intermetallic BaMg$_2$PtAg (I4mm, No. 107) by DFT (r2SCAN) → stiffness coefficient c$_{11}$ 73.6 GPa, stiffness coefficient c$_{12}$ 31.8 GPa, stiffness coefficient c$_{13}$ 41.1 GPa, stiffness coefficient c$_{33}$ 73.5 GPa, stiffness coefficient c$_{44}$ 20.4 GPa, stiffness coefficient c$_{66}$ 21.1 GPa
ZrPt (Pm-3m) by DFT (r2SCAN) → Zr 4d orbital occupancy per atom 2.9, Zr 4d-band center vs. E$_F$ (occupied states) -3.06 eV, Pt 5d orbital occupancy per atom 8.9, Pt 5d-band center vs. E$_F$ (occupied states) -4.01 eV
C10H13ClN4O3 (P-1) by hybrid DFT (HSE06) → calculated direct band gap 4.91 eV, calculated fundamental gap including spin–orbit effects 4.91 eV
tricalcium phosphate (Amm2, No. 38) by DFT (r2SCAN) → E$_{hull}$ 89 meV per atom, atomisation energy per atom 5.80 eV per atom, theoretical density 2.94 g/cm3 [measured: Ca3(PO4)2 (phase not stated): cohesive energy 7278 kJ/mol (298.15 K, enthalpy of atomisation at 298 K), density 3.14 g/cm³ (given as specific gravity)]